r2SCAN molecular dynamics gives the C PKA in carbon [Fd-3m] (bonded to 4 C, 184-atom cell at 0 K, kicked along [-0.04 -0.73 1], 35° from pointing at a bonded neighbour, on a line that passes 0.4 Å from the C atom 2.5 Å ahead) a maximum kinetic energy of any atom other than the PKA at a recoil energy of 11.9 eV of 2.0 eV, a maximum kinetic energy of any atom other than the PKA at a recoil energy of 17.2 eV of 2.8 eV, a maximum kinetic energy of any atom other than the PKA at a recoil energy of 20.6 eV of 3.3 eV, a maximum kinetic energy of any atom other than the PKA at a recoil energy of 24.8 eV of 3.8 eV, a maximum kinetic energy of any atom other than the PKA at a recoil energy of 27.1 eV of 4.1 eV and a maximum kinetic energy of any atom other than the PKA at a recoil energy of 29.7 eV of 4.3 eV. ωB97M-V//ωB97X-D3(BJ) gives the gas-phase dissociative electron attachment e⁻ + WHCl2 → WHCl + Cl⁻ (remark: not checked against measurements) a thermodynamic energy threshold E_thr at 0 K of 0.94 eV. PBEsol gives Lu-doped zinc-blende Al0.75Sc0.25N (4.17% of cations replaced) (stress-free, one quasi-random Al34Sc12Lu2N48 cell) (remark: not checked against measurements) an a lattice parameter of 4.523 Å. r2SCAN+rVV10 predicts that the reaction 1/2 F2(g) → F(surface) on aluminum (100) surface, bare before adsorption, with 3.1 × 10¹⁴ F atoms/cm² adsorbed (1.27 nm² cell) (remark: this method missed its lab check; a rebuilt layer, which a real surface needn't reach) has a coverage-averaged reaction energy, 0 → this coverage of -4.64 eV and a mean differential reaction energy over the coverage step from 0.8 per nm² to this coverage of -4.73 eV. r2SCAN+rVV10 predicts that atomic hydrogen on the bare germanium (100) surface with p(2×2) tilted dimers (coverage 0.78 per nm²) has a substrate deformation energy E_def,sub of 0.63 eV, an adsorbate-slab interaction energy, excluding deformation energies of -3.40 eV, a nonlocal vdW term of the adsorption energy of -0.02 eV, a zero-point vibrational energy difference upon adsorption of 0.19 eV and a highest harmonic ν̃ of the adsorbate of 2030 cm^-1. HISS predicts that P_Hf in monoclinic hafnium dioxide [P21/c] (net spin 0 μB at charge +1 and 1 μB at charge 0, in a metastable form at charge 0) (remark: one charge is never the lowest (negative U); this method missed its lab check) has a charge-state transition level (+1/0) referenced to the VBM of 5.88 eV and a charge-state transition level (+1/0) under the CBM of 0.69 eV. detailed balance with unit sticking on RPBE//rev-vdW-DF2 predicts that the CH3Br adsorbate on an ε-TaN(10-11) slab with N termination (remark: the same calculation in rev-vdW-DF2 missed its lab check on binding energies) has a log10 k_des (s⁻¹) at 200 °C of 9.6, a log10 k_des (s⁻¹) at 300 °C of 10.5 and a log10 k_des (s⁻¹) at 400 °C of 11.1. PBEsol gives the Σ19 (532) symmetric tilt boundary about [-111] in NiAl with the CsCl structure (remark: not checked against measurements; may depend on the cell's size) a work of separation per unit area of 3.30 J m⁻². r2SCAN+rVV10 gives H2 adsorbed on amorphous Si3N4 with 4.3 NH2 and 4.3 NH per nm², carrying the product of Ru(tmm)(CO)3 → Ru(tmm)(CO)2* + CO (1.16 nm² cell) (remark: one patch of a glass that a learned potential made; the slab has a lower form) a shortest H_mol···H_surf contact of 2.43 Å and a net Bader charge of the adsorbed molecule of 0.00 e. r2SCAN gives an In atom (with a share of the trapped electrons; neighbours O at 2.11, 2.17, 2.21 and 2.54 Å; nearest metal Zn at 2.73 Å; 1.75 Å from the defect) at an O vacancy holding one H (charge -1; as H on metal; the missing O was bonded to 3 In and 1 Ga; nearest metals Zn at 1.4 Å, In at 1.8 Å, In at 2.3 Å, Ga at 3.0 Å and Ga at 3.5 Å) in low-density amorphous InGaZnO4 (5.53 g/cm³) (remark: a learned potential made the glass; metals trap two of the electrons, and in HSE06 such forms are almost never as stable as charge +1; includes a lasting rearrangement of the glass) a s-electron gain inside the atomic sphere vs. the same atom with no defect of 0.13. r2SCAN on r2SCAN+rVV10 geometries predicts that the adsorbed product of the step N-H* + HfCl4 → N-HfCl3* + HCl on α-cristobalite-type SiO2(101) with a surface NH2 concentration of 4.9 × 10¹⁸ m⁻² (coverage 0.61 per nm²) (remark: one of several forms of this termination; the surface is metastable, as it has a lower form; the product may have lower forms) has a ΔVL on adsorption with respect to the adsorbate-free substrate of 1.56 eV. harmonic transition-state theory on rev-vdW-DF2 predicts that the reaction CH2CCH2* + O* → CH2CCH* + OH* on Ir(211) (remark: this method missed its lab check on barriers) has a log10 of the site-normalized forward rate constant in s⁻¹ at unit coverages, 200 °C of -3.5, a log10 of the site-normalized forward rate constant in s⁻¹ at unit coverages, 300 °C of -0.5, a log10 of the site-normalized forward rate constant in s⁻¹ at unit coverages, 400 °C of 1.7 and a lg(k_rev/s⁻¹) at 300 °C, site-normalised, unit coverages of -2.2. r2SCAN + harmonic transition-state theory predicts that a regular Si-O bond near the interface of SiO2 on the polar faces of GaN (1.3 Å into the amorphous SiO2 from interface 1, the Ga face, (0001), of GaN against SiO2, total charge 0, reaction: Si-O + H2O → Si-OH + H-O) (remark: one path at one site in one model; an end point may not be fully relaxed; more than one step, with one saddle converged; only H's modes are counted, with one too many at the saddle; no tunnelling; not checked against measurements) has a hydrogen/deuterium rate ratio of the forward reaction at 125 °C of 0.9 and a hydrogen/deuterium rate ratio of the forward reaction at 400 °C of 0.9. optB88-vdW//r2SCAN+rVV10 predicts that the reaction Hf(NMe2)4 → Hf(NMe2)3* + NMe2* (Hf(NMe2)4 = tetrakis(dimethylamido)hafnium) at a full inhibitor layer of CF3COOH (bound by CF3COOH → C2O2F3* + ½ H2; 6.3 per nm²) on clean Ru(0001) (1.57 nm² cell) (remark: not checked against measurements; from a constrained structure, not a true saddle; its electronic state is in doubt; the inhibitors move aside, over an unknown barrier) has a transition-state energy relative to the separated reactants of 5.23 eV and a ΔE‡ shift of the TS level by the inhibitor (inhibited − uninhibited, best site on each) of 7.79 eV. r2SCAN-D4//ωB97X-D3(BJ) predicts that gaseous Rh(OH)2 (name: dihydroxorhodium) (remark: the doublet is spin-contaminated, so the true gap may differ much) has an electronic energy of the S = 1/2 state relative to the S = 3/2 state of 0.16 eV. RPBE at r2SCAN's lattice predicts that a La_Al-O_i pair in alpha-aluminium oxide (charge +1, C1 symmetry) has a length of the defect's O-O bond of 1.379 Å. rev-vdW-DF2//r2SCAN+rVV10 predicts that the reaction [C6H6N]* + MoO2Cl2 → Cl* + [C6H6N]MoO2Cl at a full inhibitor layer of aniline (bound by aniline + OH* → C6H6N* + H2O; 3.9 per nm²), less one molecule per cell, on amorphous Ta2O5 surface with an OH density of 4.7 nm⁻² (1.27 nm² cell) (remark: not checked against measurements; in the adsorbed product the ligand only bridges to the surface; one patch of a glass that a learned potential made; the slab has a lower form) has an energy change of reaction from isolated reactants to adsorbed products of -0.35 eV. r2SCAN+rVV10 gives orthorhombic Pca21 HfO2 in which Al takes 12.5% of the metal sites by filling one adjacent metal plane after another normal to the a axis and 3.12% of the O atoms are removed to balance the charge (stress-free, Hf28Al4O62 cell) a density ρ of 9.623 g/cc and an effective polar vibrational mode frequency of 286 cm^-1. ωB97M-V//ωB97X-D3(BJ) gives the gas-phase dissociation Hdmpd⁺ → CH3C(CH)CH3⁺ (rearranged) + CH3CCH2 (parent molecule: 2,4-dimethyl-1,3-pentadiene) (remark: not checked against measurements) an E_diss at 0 K of 3.83 eV. PBEsol gives 4-atom Bi nucleus on H-terminated Si(111) (1 H per top Si) (lowest form found, unreacted with the surface) (remark: the same calculation in r2SCAN+rVV10 missed its lab check) an average energy per atom needed to remove all atoms of the cluster from the surface to vacuum as free atoms of 2.44 eV and an E_frag (2 + 2 atoms, fragments adsorbed) of 3.37 eV. RPBE//rev-vdW-DF2 gives the bond-scission step CH3C(O)2CHC(CH3)O(a) → acac(a) + O(a) on the Cu(111) slab (acac: acetylacetonate) an Ea from the adsorbed reactant of 0.21 eV. LC-ωPBE-D3(BJ)/SMD//B3LYP-D4 with no outer waters gives the aqueous conversion of [WO2F(OH)2(H2O)]⁻ (distorted octahedral, singlet) to [WO3F]⁻ (tetrahedral, singlet) (balanced by liquid water) (remark: not checked against measurements) a standard Gibbs energy change (ΔG°, 25 °C) of 1.6 kJ/mol. transition-state theory on ωB97M-V//PBE0-D3(BJ) gives the gas-phase reaction SiCl3(OMe) → SiHCl3 + HCHO (remark: not checked against measurements) a log10(k∞/s⁻¹) at 200 °C of -25.0, a log10(k∞/s⁻¹) at 300 °C of -18.4 and a log10(k∞/s⁻¹) at 400 °C of -13.7. binary-encounter-Bethe (BEB) theory on Hartree-Fock orbitals with an ωB97M-V threshold predicts that gaseous SnCl4(NH3) (name: amminetetrachlorotin) (remark: not checked against measurements) has a total EI cross section (12 eV) of 0.235 Å², a total EI cross section (15 eV) of 2.23 Å², a total EI cross section (20 eV) of 6.67 Å², a total EI cross section (30 eV) of 12.7 Å², a total EI cross section (50 eV) of 17.5 Å² and a total EI cross section (70 eV) of 18.3 Å².